rev-vdW-DF2 run on reaction Mo(CH2CHCH2)Cp(CO)2* → Mo(CH2CHCH2)(CO)2* + (Cp)* on Mo(321) precovered with 1.8 CH2CHCH2 per nm², surface cell area 1.67 nm² (remark: this method missed its lab check on clean surfaces' barriers; the layer rearranges into a higher form than its reference, and a lower one may exist; the search may have missed a lower arrangement of the layer) finished: E_a,app (from the gas-phase reactant) = -4.57 eV, change in transition-state energy from the clean surface, with both energies relative to the gas = 0.58 eV
rev-vdW-DF2 run on reaction N2H4* → 2 NH2* on Ru(0001) precovered with 1.3 hfac per nm², 1.59 nm² cell, hfac: hexafluoroacetylacetonate (remark: this method missed its lab check on clean surfaces' barriers; any barrier to entering the layer is left out) finished: E_a,app (from the gas-phase reactant) = -1.88 eV
RPBE//rev-vdW-DF2 run on reaction Rh(C2H4)2(acac)* → Rh(C2H4)2* + acac* on Rh(211) precovered with 7.3 CO per nm², 1.78 nm² cell, acac: acetylacetonate (remark: the barrier may be far too high, as the path may not begin at the reactant's lowest pose; a lower path may have been missed) finished: E_a,app (from the gas-phase reactant) = 3.06 eV
rev-vdW-DF2 run on reaction IrCp(CO)2* → Ir(CO)2* + (Cp)* on Ir(100) (remark: this method missed its lab check; it probably has a faster way to split) finished: E_a,app (from the gas-phase reactant) = -3.97 eV